DFT results

[r²SCAN] tetragonal W2Cr (space group I4/mmm, #139): real part of the relative permittivity at 633 nm = 1.0, ε2 at 633 nm = 29